MgHgPb2As3P (P1), on the lattice of MgHgSn2As3P by r²SCAN (remark: without LO-TO splitting) → ω_max(Γ) 369 cm⁻¹
TlAsS₂ (R3m, no. 160) by LC-ωPBE+SOC (remark: without LO-TO splitting) → ω_max(Γ) 324 cm⁻¹
Sr₆Bi₃IBr₂ (C2/m, no. 12) by PBEsol (remark: without LO-TO splitting) → ω_max(Γ) 133 cm⁻¹
NbNiSn (F-43m) by HSE12s (remark: without LO-TO splitting) → ω_max(Γ) 226 cm⁻¹
W2RhNi (Pmm2) by PBEsol (remark: without LO-TO splitting) → ω_max(Γ) 242 cm⁻¹
Cs₂TiBr₅I (I4mm, no. 107), -0.5% biaxial strain in the (110) plane by PBEsol (remark: without LO-TO splitting) → ω_max(Γ) 253 cm⁻¹
AgIn₂PS₂ (I-4m2, no. 119) by MACE-MPA-0 (machine-learned potential) (remark: without LO-TO splitting) → ω_max(Γ) 309 cm⁻¹
WN₂ (P-6m2, no. 187), +2.4% biaxial strain in the (10-10) plane, other dimensions held by PBEsol (remark: without LO-TO splitting) → ω_max(Γ) 947 cm⁻¹